First-principles data

compound	symmetry	system	functional	result
Al2Cu2Ca	No. 139	substitutional gallium impurity at the aluminum site (Ga_Al), 1 in every 10 substituted	HSE06	electronic DOS in a window of about ±0.4 eV centered on the Fermi energy 0.391 states/eV per atom
TiGeO4	-	(100)-oriented film, with a thickness of about 9 Å, orientation given in the ordered crystal's own axes	r²SCAN	calculated min. direct gap 3.143 eV